Calculated properties

An F atom (bonded to Al and 2 Ru of the surface) of reacted SF4 (split into FS (on Ru), F (on Al) and 2 × F (on Al and Ru)) on bare RuAl(110) (coverage 1.00 per nm²) was studied in r2SCAN+rVV10 (remark: other products may be lower), where its F–Al(surf) bond length equals 1.77 Å, its d<sub>min</sub>(F_ads–Ru_surf) equals 2.29 Å, its maximum F–Ru bond distance to the substrate equals 2.39 Å and its z − z(top heavy atom of the adsorbate-free surface) equals 1.4 Å. An F atom (bonded to Al of the surface) of reacted HF (split into F (on Al) and H (on O)) on clean α-Al<sub>2</sub>O<sub>3</sub>(0001) (coverage 0.73 per nm²) was studied in r2SCAN+rVV10 (remark: other products may be lower), where its F–Al(surf) bond length equals 1.66 Å and its z − z(top heavy atom of the adsorbate-free surface) equals 2.2 Å. Within r2SCAN+rVV10, an F atom (bonded to Al; one of 3 alike) of gaseous aluminium trifluoride (AlF3) (isolated molecule) is found to have an internuclear distance of the fluorine-aluminum bond of 1.63 Å.